## reduced-density amorphous InGaZnO4 (ρ = 5.53 g cm⁻³), O atom (of a hydroxyl; neighbours Ga at 1.91 Å (which has 5 O), In at 2.18 Å (5 O); H at 0.973 Å; 0.97 Å from the defect) at interstitial H (charge -1; as a hydroxyl; nearest metals Ga at 2.4 Å, In at 2.8 Å, In at 2.8 Å, Ga at 2.9 Å and Zn at 2.9 Å)
LAK on r²SCAN geometries results
remark: such values missed their lab check; a learned potential made the glass; it may ionize in a larger cell; metals trap two of the electrons, and in HSE06 such forms are almost never as stable as charge +1; includes a lasting rearrangement of the glass
NQCC C_Q for ¹⁷O: -6.58 MHz
asymmetry ηQ of the quadrupole coupling tensor: 0.48